ωB97M-V/SMD//B3LYP-D4 run on the aqueous cleavage of the Si-N bond of Si(NH2)F2-N(SiH3)2 (a cluster model of silicon nitride) by HF with HCl, 3 further explicit waters, etchant at 1 mol/L, its parts already together, associative path (remark: this method missed its lab check) finished: electronic energy of the pre-reaction complex with respect to the separated reactants = -50.8 kJ/mol, electronic energy of the first transition state (Si–F bond formation with hydrogen transfer) with respect to the isolated reactants = -55.0 kJ/mol, electronic energy of intermediate 1 (adduct) referenced to the infinitely separated reactants = -121.5 kJ/mol, second-TS electronic energy referenced to the separated reactants, Si-O forms and H transfer = -112.0 kJ/mol, electronic energy of the second intermediate (adduct) relative to the isolated reactants = -126.7 kJ/mol, ΔE_el of the H-transfer transition state TS3 vs. separated reactants = -118.9 kJ/mol
ωB97M-V/SMD//B3LYP-D4 run on Zn–Te oxidation by H2O2(aq) in ZnTe modeled as the Zn(OH)(H2O)2-TeH cluster, stepwise oxidation mechanism, 3 additional explicit waters, etchant concentration 1 mol/L (remark: this method missed its lab check; includes the metal's uptake of water; the metal may hold too few waters) finished: electronic energy of the pre-reaction complex with respect to the separated reactants = -78.4 kJ/mol, electronic energy of the first transition state (Zn–O bond formation with hydrogen transfer) with respect to the isolated reactants = -38.5 kJ/mol, electronic energy of the uncleaved intermediate with a new non-water group attached to the metal, relative to the sum of the isolated reactant energies = -74.5 kJ/mol, relative electronic energy of the product complex (separated reactants set to zero) = -264.2 kJ/mol